Formula & Symmetry & System & Functional & Remark & Result & experimental value \\
\hline
tetragonal CaNi$_{2}$Si$_{2}$ (100) & I4/mmm & 4.0 Å slab & DFT (PBE) & - & surface formation energy 1.32 J m⁻² & - \\
W & Im-3m & neutral W vacancy, 32-atom cell, from the pure elements & GFN1-xTB (tight binding) & - & E$_{f}$ 1.03 eV & W (bcc, Im-3m): vacancy formation energy = 3.6 eV (quenching) \\
FeCoSi4 & R-3m & (11-20) surface, 7.6 Å film & DFT-LDA & doubtful: it includes the strain energy of another functional's geometry & surface formation energy 1.98 J m⁻² & - \\
tetragonal Al$_{3}$CoIrNi & P4mm & - & PET-OMat-S (machine-learned potential) & - & C$_{44}$ 121.7 GPa; ν$_{H}$ 0.281 & - \\